Calculated properties

formula, space group, theory, distance between the nearest titanium and palladium atoms [Å], distance between the nearest titanium and manganese atoms [Å]
Pd4MnTi3, P4/mmm, r2SCAN meta-GGA, 2.61, 2.76